Calculated properties

Ba4V3O10 (Fmm2) / PBE+U / lattice constant a: 5.762 Å / lattice constant b: 28.97 Å / lattice constant c: 5.741 Å
Cr2ZrTiN4 (Pmm2) / GGA-PBEsol / lattice constant a: 3.049 Å / lattice constant b: 4.272 Å / lattice constant c: 5.870 Å / density: 6.495 g/cm³ / mean distance to the nearest neighbour: 2.067 Å / shortest distance from N to its first shell of neighbours: 2.027 Å
Ba2NbSnO6 (P4/mmm), (001) plane strained biaxially by -2.25% / GGA-PBEsol / lattice constant a: 4.055 Å / density: 6.998 g/cm³ / mean distance to the nearest neighbour: 2.197 Å
In7Ga (Cmmm), -0.75% uniaxial strain along [100] / GGA-PBE / lattice constant a: 6.422 Å / lattice constant b: 9.765 Å / lattice constant c: 6.723 Å / density: 6.880 g/cm³ / mean distance to the nearest neighbour: 3.211 Å / shortest distance from In to its first shell of neighbours: 3.211 Å
Mg2CdZnS4 (P4mm), under 3 GPa / GGA-PBEsol / lattice constant a: 3.646 Å / lattice constant c: 10.31 Å / density: 4.298 g/cm³ / mean distance to the nearest neighbour: 2.527 Å / shortest distance from Zn to its first shell of neighbours: 2.481 Å / longest distance from Zn to its first shell of neighbours: 2.578 Å
Cs2TlInBr6 (Fm-3m), under 1.5 GPa / GGA-PBEsol / lattice constant a: 11.23 Å / density: 4.991 g/cm³ / mean distance to the nearest neighbour: 2.944 Å / mean distance from the Tl site to its 6 nearest neighbours: 2.969 Å
lanthanum yttrium oxide (P3m1), uniaxial strain ∥ [1-100]: -0.75% / GGA-PBE / lattice constant a: 3.801 Å / lattice constant c: 6.059 Å / density: 6.000 g/cm³ / mean distance to the nearest neighbour: 2.330 Å / shortest distance from Y to its first shell of neighbours: 2.231 Å / longest distance from Y to its first shell of neighbours: 2.247 Å
Al4P3Sb (R3m), uniaxial strain ∥ [0001]: +1% / GGA-PBE / lattice constant a: 4.005 Å / lattice constant c: 39.91 Å / density: 2.899 g/cm³ / mean distance to the nearest neighbour: 2.425 Å / shortest distance from Al to its first shell of neighbours: 2.392 Å / longest distance from Al to its first shell of neighbours: 2.689 Å
Sc2Ge2Te5 (P-3m1) / rVV10 / lattice constant a: 4.235 Å / lattice constant c: 17.25 Å / density: 5.413 g/cm³ / mean distance to the nearest neighbour: 2.957 Å / shortest distance from Ge to its first shell of neighbours: 3.015 Å / longest distance from Ge to its first shell of neighbours: 3.045 Å
spinel zinc indate (Fd-3m), uniaxial strain ∥ [111]: -1% / GGA-PBE / lattice constant a: 9.042 Å / density: 6.453 g/cm³ / mean distance to the nearest neighbour: 2.095 Å / shortest distance from O to its first shell of neighbours: 2.044 Å / longest distance from O to its first shell of neighbours: 2.208 Å / mean transverse strain: 0.289 %
PtCuAl4 (P4/mmm) / GGA-PBEsol / lattice constant a: 4.189 Å / lattice constant c: 5.700 Å / density: 6.084 g/cm³ / mean distance to the nearest neighbour: 2.523 Å
SiC3 (Imm2), uniaxial strain ∥ [100]: +3% / GGA-PBEsol / lattice constant a: 2.862 Å / lattice constant b: 9.414 Å / lattice constant c: 4.899 Å / density: 3.227 g/cm³ / mean distance to the nearest neighbour: 1.627 Å / shortest distance from Si to its first shell of neighbours: 1.849 Å